First-principles data

Within rev-vdW-DF2//r²SCAN+rVV10, the reaction PHC(CH3)3* → PH2* + CH2C(CH3)2(g) (β-hydride elimination; the group's β H atom goes to the P atom that bore the alkyl) at the two atoms of one dimer (Ge-PHC(CH3)3 and Ge-H) on otherwise H-terminated 1 ML Ge on Si(001)-(2×1) (surface supercell of 2.36 nm²) (remark: not checked against measurements) is found to have a reaction energy (to the separated products) of 1.05 eV, a reaction energy (to the adsorbed products, before desorption) of 0.85 eV and a desorption energy of the gaseous product of 0.20 eV.
Within r²SCAN+rVV10, the reaction Hf(NMe2)4 → C8H23HfN4* + H* (by C-H scission; Hf(NMe2)4 = tetrakis(dimethylamido)hafnium) at a full inhibitor layer of methanethiol (bound by MeSH → CH3S* + ½ H2; 6.1 per nm²), less one molecule per cell, on clean Cu(111) surface (supercell area of 1.48 nm²) (remark: not checked against measurements; a product has no bond to the surface, and might desorb; the inhibitors move aside, over an unknown barrier) is found to have a reaction energy (from the separated reactants to the adsorbed products) of -0.03 eV.